Simulation summary

tetragonal CuHfPt₆ (P4/mmm), Mn_Cu defect, 1 in 4 | r²SCAN+rVV10 | substitution energy: -1.52 eV
hexagonal C₂PSbTi₄ (P6̄m2), Pb_Sb defect, 1 in 4 | DFT-HSE06 (remark: doubtful: it includes the strain energy of another functional's geometry) | substitution energy: 0.36 eV
trigonal Hf₃S₂Se₈Sn₂ (P3̄m1), Pb_Sn defect, 1 in 6 | DFT (LDA) (remark: doubtful: it includes the strain energy of another functional's geometry) | substitution energy: 1.15 eV
rhombohedral B₂Ga₂InP₅ (R3m), Ge_P defect (site 5 of 5), 1 in 15 | r²SCAN+SOC (remark: doubtful: it includes the strain energy of another functional's geometry) | substitution energy: 1.55 eV
rhombohedral HgS₃Zn₂ (R3), As_S defect (site 2 of 4), 1 in 24 | PET-OMAD-S (machine-learned potential) | substitution energy: 1.74 eV
HgZn6S5Se2 (Cm), As substituting for S (site 1 of 5), 1 in 15 | DFT-HSE06 | substitution energy: 2.73 eV
orthorhombic Al₄Pt₂TiW (Pmm2), Zn_Al defect (site 2 of 4), 1 in 16 | SevenNet-l3i5 (machine-learned potential) (remark: doubtful: it relaxed to a cell whose proportions differ from the given one's by over 8%) | substitution energy: 0.34 eV
orthorhombic As₆GaIn₆P (Imm2), Sn_In defect (site 4 of 6), 1 in 12 | OFR2 (remark: doubtful: it includes the strain energy of another functional's geometry) | substitution energy: 1.10 eV
cubic perovskite BaMoO₃ (Pm3̄m), Cd_Mo defect, 1 in 8 | DFT-PBEsol (remark: doubtful) | substitution energy: 2.59 eV
Ga5AlSb6 (Pmm2), Sn substituting for Ga (site 2 of 3), 1 in 10 | DFT-HSE06 (remark: doubtful) | substitution energy: 1.23 eV
Ge5Si2C (Cmm2), N substituting for C, 1 in 4 | DFT-r2SCAN | substitution energy: 0.03 eV
Cr3Si-type Mo₃Sn, Ga_Mo defect, 1 in 24 | DFT-PBEsol | substitution energy: 1.03 eV
Y4C5 (Pbam), Hf substituting for Y (5-fold site), 1 in 16 | DFT-HSE06 | substitution energy: -0.54 eV
monoclinic C₂N₃Ta₅ (Cm), Zr_Ta defect (site 5 of 5), 1 in 15 | vdW-DF-cx (remark: doubtful: it includes the strain energy of another functional's geometry) | substitution energy: 0.28 eV
rhombohedral PdTe (R3̄m), As_Te defect, 1 in 14 | SOGGA (remark: doubtful: it includes the strain energy of another functional's geometry) | substitution energy: 0.49 eV
rhombohedral AlGaN₂ (R3m), S_N defect (next to 1 Al and 3 Ga), 1 in 16 | r²SCAN+rVV10 | substitution energy: 3.10 eV